InGaZnO₄ quenched into the amorphous state at 3 K ps⁻¹, O atom (bonded to 2 Ga and 2 Zn; 3.39 Å from the defect) at interstitial H (charge -1; as a hydroxyl; nearest metals Ga at 2.4 Å, Zn at 2.5 Å, Zn at 2.6 Å, In at 2.7 Å and In at 2.8 Å); LAK on r2SCAN geometries (remark: such values missed their lab check; a learned potential made the glass; metals trap two of the electrons, and in HSE06 such forms are almost never as stable as charge +1; includes a lasting rearrangement of the glass); ¹⁷O quadrupolar coupling constant C_Q 2.54 MHz